formula; symmetry; system; method; remark; density of states within about 0.4 eV of the Fermi energy [states/eV per atom]
TaWSe3Te; P3m1; Nb substituting for Ta (next to 3 Se and 3 Te), 1 in 8; r²SCAN+rVV10; doubtful: the cells may differ in a second way, such as a distortion that only some of them made, so their differences needn't come from the stated change; 0.361
Nb7Ir6; R-3m; neutral Nb vacancy (8-fold site), 52-atom cell; r²SCAN; -; 0.793
orthorhombic TaNbWCo9; Amm2; neutral Ta-on-Co antisite defect (next to 8 Co, 2 Nb, 1 Ta and 1 W), supercell of 24 atoms; TM; -; 0.833
fluorite-type PtSn2; -; Pb-for-Sn substitution, 1 out of 16; HSE; -; 0.294
beta-niobium subcarbide; -; Lu-for-Nb substitution, 1 out of 18; HISS; -; 0.371
monoclinic Ag2AlTe3; Cc; -; v2-sregTM; -; 0.505
orthorhombic PdCu5; Cmmm; Zn-for-Pd substitution, with 25% zinc; HSE; -; 0.217
tetragonal Ba2IrZnN; P4/mmm; Cu-for-Zn substitution, with 25% copper; DFT-LDA; -; 0.493